Calculated properties

| Compound | Case | Method | Remark | Result |
|---|---|---|---|---|
| gaseous GeH3(iPr) | name: isopropylgermane | G0W0@ωB97X-D3(BJ)//ωB97X-D3(BJ) | - | binding energy of occupied level 7, counted from the highest, with levels of like energy grouped 15.0 eV; binding energy of occupied level 8, counted from the highest, with levels of like energy grouped 15.7 eV; binding energy of occupied level 9, counted from the highest, with levels of like energy grouped 17.9 eV; binding energy of occupied level 10, counted from the highest, with levels of like energy grouped 19.7 eV |
| gaseous GeF2Br | name: bromodifluorogermyl radical | G0W0@ωB97X-D3(BJ)//ωB97X-D3(BJ) | not checked against measurements | binding energy of occupied level 7, counted from the highest, with levels of like energy grouped 15.4 eV; binding energy of occupied level 8, counted from the highest, with levels of like energy grouped 15.9 eV; binding energy of occupied level 9, counted from the highest, with levels of like energy grouped 16.1 eV; binding energy of occupied level 10, counted from the highest, with levels of like energy grouped 16.1 eV; binding energy of occupied level 11, counted from the highest, with levels of like energy grouped 16.4 eV; binding energy of occupied level 12, counted from the highest, with levels of like energy grouped 16.9 eV |
| gaseous Ti(NMe2)2(OH) | name: bis(dimethylamido)(hydroxo)titanium | G0W0@ωB97X-D3(BJ)//ωB97X-D3(BJ) | not checked against measurements | binding energy of occupied level 7, counted from the highest, with levels of like energy grouped 11.4 eV; binding energy of occupied level 8, counted from the highest, with levels of like energy grouped 11.7 eV; binding energy of occupied level 9, counted from the highest, with levels of like energy grouped 12.8 eV; binding energy of occupied level 10, counted from the highest, with levels of like energy grouped 13.1 eV; binding energy of occupied level 11, counted from the highest, with levels of like energy grouped 13.7 eV; binding energy of occupied level 12, counted from the highest, with levels of like energy grouped 14.9 eV |
| gaseous SiCl(NH2)2 | name: diamidochlorosilicon | G0W0@ωB97X-D3(BJ)//ωB97X-D3(BJ) | not checked against measurements | binding energy of occupied level 7, counted from the highest, with levels of like energy grouped 12.4 eV; binding energy of occupied level 8, counted from the highest, with levels of like energy grouped 13.6 eV; binding energy of occupied level 9, counted from the highest, with levels of like energy grouped 14.0 eV; binding energy of occupied level 10, counted from the highest, with levels of like energy grouped 14.8 eV; binding energy of occupied level 11, counted from the highest, with levels of like energy grouped 17.1 eV; binding energy of occupied level 12, counted from the highest, with levels of like energy grouped 17.4 eV |
| gaseous AuMe3(PMe3) | name: trimethyl(trimethylphosphine)gold | G0W0@ωB97X-D3(BJ)//ωB97X-D3(BJ) | not checked against measurements | binding energy of occupied level 7, counted from the highest, with levels of like energy grouped 12.6 eV; binding energy of occupied level 8, counted from the highest, with levels of like energy grouped 12.7 eV; binding energy of occupied level 9, counted from the highest, with levels of like energy grouped 13.1 eV; binding energy of occupied level 10, counted from the highest, with levels of like energy grouped 13.2 eV; binding energy of occupied level 11, counted from the highest, with levels of like energy grouped 14.0 eV; binding energy of occupied level 12, counted from the highest, with levels of like energy grouped 14.4 eV |
| gaseous Os(OH)2 | name: dihydroxoosmium | G0W0@ωB97X-D3(BJ)//ωB97X-D3(BJ) | not checked against measurements; a ground state's spin is unsure | binding energy of occupied level 7, counted from the highest, with levels of like energy grouped 12.5 eV; binding energy of occupied level 8, counted from the highest, with levels of like energy grouped 12.8 eV; binding energy of occupied level 9, counted from the highest, with levels of like energy grouped 13.6 eV; binding energy of occupied level 10, counted from the highest, with levels of like energy grouped 13.9 eV; binding energy of occupied level 11, counted from the highest, with levels of like energy grouped 14.7 eV; binding energy of occupied level 12, counted from the highest, with levels of like energy grouped 16.9 eV |
| gaseous SiMe3Br | name: bromotrimethylsilane | G0W0@ωB97X-D3(BJ)//ωB97X-D3(BJ) | - | binding energy of occupied level 7, counted from the highest, with levels of like energy grouped 16.1 eV |
| gaseous tBuSH | name: tert-butanethiol | G0W0@ωB97X-D3(BJ)//ωB97X-D3(BJ) | - | binding energy of occupied level 7, counted from the highest, with levels of like energy grouped 15.5 eV; binding energy of occupied level 8, counted from the highest, with levels of like energy grouped 16.0 eV; binding energy of occupied level 9, counted from the highest, with levels of like energy grouped 18.2 eV |